DFT results

| crystal | space group | case | theory | remark | distance from the Ba atom to its nearest neighbour, F (charge +1) [Å] | displacement of the Ba atom from the lattice site (charge +1) [Å] |
|---|---|---|---|---|---|---|
| CaF2 | Fm-3m | Ba on Ca's site | DFT (r2SCAN) | this charge state isn't settled | 2.52 | 0.05 |